First-principles data

r²SCAN+D3(BJ) predicts that triclinic C$_6$H$_{16}$O$_4$P$_2$ (space group #2) (pressurized to 4 GPa) (remark: doubtful) has a hole mass (harmonic mean over directions) of 1.387 m_e.
r2SCAN gives trigonal Fe$_3$LaO$_9$Sr$_2$ (space group #164) a net magnetic moment of 0.80 μB per atom.
optB88-vdW gives tetragonal CoMn$_3$ (space group #129) (remark: doubtful: it includes the strain energy of another functional's geometry) a formation energy of 0.03 eV per atom.
r2SCAN predicts that Rb3SiTe3 (space group C2/m) (on the lattice of K3SiTe3) has a shear modulus (Hill average) of 10.66 GPa, a Young's modulus (Hill average) of 27.66 GPa, a Poisson's ratio (Hill average) of 0.298, a longitudinal speed of sound in a polycrystal of 2.973 km/s and a transverse speed of sound in a polycrystal of 1.595 km/s.